{"compound": "ZrPt2Ag", "space_group": "P4/mmm", "method": "DFT-PBEsol", "remark": "without LO-TO splitting", "ω_max(Γ) [cm-1]": 221}